According to hybrid DFT (HSE06), a complex of a calcium-for-aluminum substitution and a calcium-for-aluminum substitution in corundum (Al2O3) (charge -1, spin 1/2, about C1 symmetry, nucleus: Ca with 6 O at 2.05 to 2.40 Å, part of the defect, 2.22 Å from the atom with the most spin) has a quadrupole coupling constant e²qQ/h of ⁴³Ca of -5.46 MHz, an EFG asymmetry parameter η of 0.32, an integrated spin magnetization in the atom's Voronoi volume of -0.005 electrons, a s-projected spin magnetization within the atom's PAW sphere of -0.003 electrons and a Nd↑ − Nd↓ in the atom's PAW sphere of -0.005 electrons. According to DD-PBE0 on HSE06 geometries, a calcium-for-gallium substitution in wurtzite GaN (charge 0, spin 1/2, about Cs symmetry, nucleus: Ca with 4 N at 2.20 to 2.26 Å, part of the defect, 2.26 Å from the atom with the most spin) has a quadrupole coupling constant e²qQ/h of ⁴³Ca of -3.57 MHz and an integrated spin magnetization in the atom's Voronoi volume of 0.041 electrons.